Calculated properties

At the HSE06 level, indium substituting for hafnium paired with a vacant oxygen site in monoclinic hafnium(IV) oxide [P2₁/c, no. 14] (charge 0, spin 1/2, on the O site with 3 Hf at a mean 2.08 Å, about C1 symmetry, nucleus: In with 5 O at 2.12 to 2.32 Å, part of the defect and with the most spin) (remark: this charge is never the stable one; the isotropic part lacks core polarization) shows an A(¹¹⁵In) principal value (smallest in magnitude) of 2861 MHz, a principal ¹¹⁵In hyperfine coupling constant of intermediate magnitude of 2868 MHz and an A(¹¹⁵In) principal value (largest in magnitude) of 3084 MHz.
According to HSE06, a vacancy of Zn in InGaZnO4 [P2/m] (Ga and Zn ordered in rows, charge +1, spin 1/2, about C1 symmetry, nucleus: In with 6 O at 2.15 to 2.23 Å, 4.69 Å from the atom with the most spin) (remark: the state is in doubt; the isotropic part lacks core polarization) has an A(¹¹⁵In) principal value (smallest in magnitude) of -6.85 MHz, a principal ¹¹⁵In hyperfine coupling constant of intermediate magnitude of -7.29 MHz and an A(¹¹⁵In) principal value (largest in magnitude) of -7.64 MHz.
At the HSE06 level, tin substituting for indium paired with a vacant indium site in bixbyite diindium trioxide (charge -1, spin 1/2, on the In site with 6 O at a mean 2.18 Å and the In site with 6 O at a mean 2.19 Å, about C1 symmetry, nucleus: In with 6 O at 2.16 to 2.20 Å, 2.2 Å from the atom with the most spin) (remark: this charge is never the stable one; the isotropic part lacks core polarization) shows an A(¹¹⁵In) principal value (smallest in magnitude) of -158 MHz, a principal ¹¹⁵In hyperfine coupling constant of intermediate magnitude of -160 MHz and an A(¹¹⁵In) principal value (largest in magnitude) of -161 MHz.
At the HSE06 level, a vacant indium site in cubic indium monophosphide [F4̄3m, no. 216] (charge 0, spin 1/2, about Cs symmetry, nucleus: In with 3 P at 2.59 to 2.70 Å and 1 In at 3.09 Å, 3.65 Å from the atom with the most spin, mean of 2 alike) (remark: a lower, rearranged state exists; the state is in doubt; the isotropic part lacks core polarization) shows an A(¹¹⁵In) principal value (smallest in magnitude) of 453 MHz, a principal ¹¹⁵In hyperfine coupling constant of intermediate magnitude of 467 MHz and an A(¹¹⁵In) principal value (largest in magnitude) of 521 MHz.